Computed values

Crystal  Space group  System  Functional  Result
Pt₂CuIn  P4/mmm  -  HSE  total magnetic moment per atom 0.0 μ_B/atom
AgCuAl₂Te₄ (101) surface  I4̄  -  r2SCAN+rVV10  surface energy σ 0.5 J m⁻²
Pb₆Sc₇Hf₈N₁₂  C2/m  -  r²SCAN  calculated density 10.09 g/cm^3; formation energy ΔEcp relative to the most competing phases 65 meV/atom; energy of cohesion 6.17 eV per atom; total density of states (TDOS) at EF 0.36 per eV per atom
Ni₃GaSb (001) surface  Pnma  slab: large  RPBE  DFT-RPBE adsorption energy E_ads of H -0.50 eV; DFT-RPBE adsorption energy E_ads of Cl -0.82 eV; RPBE adsorption energy of H relative to that of Cl 0.32 eV
Li₂MnTiO₄  P4₁22  -  r2SCANh  theoretical band gap 2.6 eV
Mo₄S₃₅  P1̄  -  HSE  theoretical direct band gap 2.01 eV
Ca₂Os₃Zn  P6₃/mmc  -  LDA  total magnetic moment per atom 0.0 μ_B/atom
HfSn₃O₈  P2/c  -  r²SCAN  calculated density 7.66 g/cm^3; formation energy ΔEcp relative to the most competing phases 22 meV/atom; energy of cohesion 5.57 eV per atom
NaLa2Th2Pa  P-3m1  -  r²SCAN  total magnetic moment per atom 0.0 μ_B/atom
Ti₅Re₃Cd₂  P4mm  -  r2SCAN+rVV10  enthalpy of formation -0.3 eV per atom
TiWO₄  P2/m  -  r2SCAN+U  maximum local magnetic moment 0.86 μ_B; magnetic polarization J 0.00 T; ferromagnetic stabilization energy relative to the lowest competing magnetic order -90 meV per magnetic atom
Pr₂IrCu  P2₁/m  -  GGA-PBEsol  calculated density 9.57 g/cm^3; formation energy ΔEcp relative to the most competing phases 41 meV/atom; total density of states (TDOS) at EF 0.62 per eV per atom
ZrGe₈Si₃Se₂₄ (122) surface  P1  -  r2SCAN+rVV10  surface energy σ 0.6 J m⁻²
tetragonal BiOBr  P4/nmm  -  r2SCAN+D4  modulus of rigidity (G) 25 GPa; elastic modulus 63 GPa
Sc₆Hf₄C₈Te  P2/m  -  r²SCAN  enthalpy of formation -0.9 eV per atom
Li₁₀Mg₃Zn₇N₁₀  P4̄m2  -  r²SCAN  K0 122 GPa
Fe₂Pd₂Pt  I4/mmm  -  r²SCAN  total magnetic moment per atom 1.5 μ_B/atom
rhombohedral LaGaO₃  R3̄c  temperature: 800  self-consistent phonons (a learned potential corrected by r2SCAN, on DFT's structure as the potential relaxed it when warm)  static frequency of the softest supercell mode at 800 K from SCPH with an r2SCAN-corrected MLIP 58 1/cm; static frequency of the softest cell-doubling mode at 800 K (SCPH, r2SCAN-corrected potential) 62 1/cm; static frequency of the lowest Γ-point optical phonon at 800 K from SCPH with an r2SCAN-corrected potential 58 1/cm; degree of anharmonicity at 800 K with zero-point vibrations included (SCPH, ML potential corrected to r2SCAN) 0.34; SCPH volume V at T = 800 K with an interatomic potential corrected to the r2SCAN level 12.10 Å3/atom; vibrational free energy at 800 K from SCPH with an r2SCAN-corrected potential -150.3 meV/atom
Pr₂TeSe₂  I4̄2d  -  r2SCAN+rVV10  modulus of rigidity (G) 31 GPa; elastic modulus 79 GPa
MnBe₂As₂  P3̄m1  -  r²SCAN  K0 85 GPa
FeNiGe  F-43m  -  r²SCAN  K0 146 GPa
ZnGa₄GeSi₃O₁₅  P2₁/m  carriers: electrons  HSE  smallest principal electron effective mass (HSE06) 0.34 m_0; largest principal electron effective mass (HSE06) 0.63 m_0; assured HSE06 electron DOS effective mass 0.48 m_0; n-type Fermi surface complexity factor Nv*K* from HSE06 1; assured Nv*K* for electrons (HSE06) 1; minimum vertical separation between the two lowest conduction bands near the CBM (HSE06) 1.23 eV
RhTi₃V₄S₁₄  P3  -  r²SCAN  maximum local magnetic moment 1.41 μ_B; magnetic polarization J 0.09 T; ferromagnetic stabilization energy relative to the lowest competing magnetic order -20 meV per magnetic atom
Cu₁₆CdGa₁₅Se₁₆S₁₅I  P1  -  r2SCANh  total magnetic moment per atom 0.0 μ_B/atom
NaPb₁₂MoS₁₄ (022̄1) surface  R3̄  -  r2SCAN+rVV10  surface energy σ 0.5 J m⁻²
Ta₆Ir₂Pt₅Sn₇  C2  -  r²SCAN  volume 21 Å3/atom
Ag2Te2Se  R-3m  -  r2SCAN+rVV10  total magnetic moment per atom 0.0 μ_B/atom
Zr₅CSb₃  P6₃/mcm  -  GGA-PBEsol  modulus of rigidity (G) 74 GPa; elastic modulus 186 GPa
Mg3Si2B14  Pm  -  r2SCAN+rVV10  modulus of rigidity (G) 96 GPa; elastic modulus 235 GPa
Ti₂Pt₂AlSb  P4̄m2  -  r²SCAN  total magnetic moment per atom 0.0 μ_B/atom
CsCdAs  P6̄m2  -  HSE  theoretical band gap 0.5 eV
NbFeAs  F-43m  -  r²SCAN  K0 202 GPa